{"formula": "alpha-Al2O3", "sg": "R-3c", "case": "Nb on Al's site, charge 0, spin 1, about C3 symmetry, nucleus: O with 3 Al at 1.84 to 2.01 Å and 1 Nb at 2.12 Å, 2.12 Å from the atom with the most spin, mean of 3 alike", "xc": "HSE06", "principal ¹⁷O hyperfine value (smallest in size) [MHz]": -0.78, "principal ¹⁷O hyperfine value (middle in size) [MHz]": 1.28, "principal ¹⁷O hyperfine value (largest in size) [MHz]": -3.63, "core-polarization part of the isotropic ¹⁷O hyperfine coupling [MHz]": 0.71}
{"formula": "HfZrO4", "sg": "Pc", "case": "Al on Zr's site next to N on O's site, polar orthorhombic phase, Hf and Zr in alternate (001) planes, charge +3, spin 1/2, on the O site with 1 Hf and 2 Zr at a mean 2.11 Å, about C1 symmetry, nucleus: O with 1 N at 1.35 Å and 2 Hf at 2.22 to 2.30 Å, 1.35 Å from the atom with the most spin", "xc": "HSE06", "principal ¹⁷O hyperfine value (smallest in size) [MHz]": 8.80, "principal ¹⁷O hyperfine value (middle in size) [MHz]": 10.7, "principal ¹⁷O hyperfine value (largest in size) [MHz]": -57.3, "core-polarization part of the isotropic ¹⁷O hyperfine coupling [MHz]": 16.1}
{"formula": "monoclinic ZrO2", "sg": "P21/c, No. 14", "case": "gallium–tantalum defect pair (Ga_Zr–Ta_Zr), charge +1, spin 1/2, about C1 symmetry, nucleus: O with 1 Ga at 2.15 Å and 2 Zr at 2.27 to 2.30 Å, with the most spin", "xc": "HSE06", "remark": "a lower, rearranged state exists", "principal ¹⁷O hyperfine value (smallest in size) [MHz]": 79.6, "principal ¹⁷O hyperfine value (middle in size) [MHz]": 81.7, "principal ¹⁷O hyperfine value (largest in size) [MHz]": -308, "core-polarization part of the isotropic ¹⁷O hyperfine coupling [MHz]": 111}
{"formula": "polar orthorhombic HfO2", "sg": "Pca21, No. 29", "case": "fluorine–titanium defect pair (F_O–Ti_Hf), charge 0, spin 1/2, on the O site with 3 Hf at a mean 2.10 Å, about C1 symmetry, nucleus: O with 1 Ti at 2.09 Å and 3 Hf at 2.11 to 2.21 Å, 2.09 Å from the atom with the most spin", "xc": "HSE06", "remark": "the electron may be partly the host's own", "principal ¹⁷O hyperfine value (smallest in size) [MHz]": -0.15, "principal ¹⁷O hyperfine value (middle in size) [MHz]": 3.58, "principal ¹⁷O hyperfine value (largest in size) [MHz]": 4.36, "core-polarization part of the isotropic ¹⁷O hyperfine coupling [MHz]": -0.60}